Fe6AlGe (P-6m2), neutral Fe vacancy (site 2 of 2), 24-atom cell, from the pure elements
functional: r2SCAN+rVV10
defect formation enthalpy ΔH_f: 1.38 eV

InAlAs2 (Amm2, orthorhombic), neutral Al on the As site (Al_As) (next to 1 Al, 1 As and 2 In), vs. pure elements, 48 atoms/cell
functional: r2SCAN
defect formation enthalpy ΔH_f: -0.06 eV

Y2Sc2CSb2 (I4/mmm, tetragonal), neutral Y-site vacancy (V_Y), vs. pure elements, 35 atoms/cell
functional: PBEsol
defect formation enthalpy ΔH_f: 2.28 eV

HfAuAl (P31m, trigonal), neutral He in an interstitial position (He_i), vs. pure elements, 27 atoms/cell
functional: PBEsol
defect formation enthalpy ΔH_f: 2.55 eV

ScTi2Pt9 (P4/mmm, tetragonal), neutral B in an interstitial position (B_i), vs. pure elements, 24 atoms/cell
functional: BEEF-vdW
defect formation enthalpy ΔH_f: 0.89 eV

In2PSb (P-1), neutral P-on-In antisite (next to 1 P and 4 Sb), 36-atom cell, from the pure elements
functional: r2SCAN
defect formation enthalpy ΔH_f: 0.56 eV

Pb5SnTe6 (P2/m, monoclinic), neutral Pb-site vacancy (V_Pb) (site 2 of 3), vs. pure elements, 24 atoms/cell
functional: r2SCAN-L
remark: doubtful: it includes the strain energy of another functional's geometry
defect formation enthalpy ΔH_f: 1.96 eV

Mn4ZnGaC2 (P-6m2), neutral C vacancy, 32-atom cell, from the pure elements
functional: r2SCAN
defect formation enthalpy ΔH_f: 0.81 eV

Ga2Al5As2Sb5 (R3m, rhombohedral), neutral Ga on the Sb site (Ga_Sb) (site 5 of 5), vs. pure elements, 42 atoms/cell
functional: PBEsol
remark: doubtful: it relaxed to a cell whose proportions differ from the given one's by over 8%
defect formation enthalpy ΔH_f: 1.38 eV

B6P5Sb (Cm, monoclinic), neutral Sb on the P site (Sb_P) (site 4 of 5), vs. pure elements, 48 atoms/cell
functional: PET-OMAD-S (machine-learned potential)
defect formation enthalpy ΔH_f: 2.18 eV

GaAl5 (P-3m1, trigonal), neutral Al on the Ga site (Al_Ga), in the gallium-rich limit, using a cell of 24 atoms
functional: optB86b-vdW
remark: doubtful: it includes the strain energy of another functional's geometry
defect formation enthalpy ΔH_f: -0.10 eV

Ti4MnSe8 (I-4m2, tetragonal), neutral H in an interstitial position (H_i), vs. pure elements, 26 atoms/cell
functional: HSE06
remark: doubtful: it includes the strain energy of another functional's geometry
defect formation enthalpy ΔH_f: 0.13 eV

Ba3CaRu2O9 (P6_3/mmc, hexagonal), neutral Ca on the Ba site (Ca_Ba) (site 1 of 2), vs. pure elements, 30 atoms/cell
functional: HSE06
remark: not the ground state; doubtful: it includes the strain energy of another functional's geometry
defect formation enthalpy ΔH_f: 0.69 eV

Mo9NiSi6 (C2, monoclinic), neutral Ni on the Mo site (Ni_Mo) (6-fold site), vs. pure elements, 32 atoms/cell
functional: optPBE-vdW
remark: doubtful: it includes the strain energy of another functional's geometry
defect formation enthalpy ΔH_f: -1.05 eV

MgScAu2 (Fm-3m, cubic), neutral Mg on the Au site (Mg_Au), vs. pure elements, 64 atoms/cell
functional: GAM
remark: doubtful
defect formation enthalpy ΔH_f: 0.85 eV

Hf2Nb2CN3 (P4/mmm, tetragonal), neutral Nb on the Hf site (Nb_Hf) (next to 2 C and 4 N), vs. pure elements, 32 atoms/cell
functional: HSE06
remark: doubtful: it includes the strain energy of another functional's geometry
defect formation enthalpy ΔH_f: 1.01 eV